Simulation summary

ordered Cd0.75Zn0.25Se [#8], (0 1 0) facet, 10.5 Å thick layer by PBEsol → average nearest-neighbor distance 2.513 Å, height difference between the highest and lowest nuclei in the film 9.032 Å, minimum nearest-neighbour distance 2.371 Å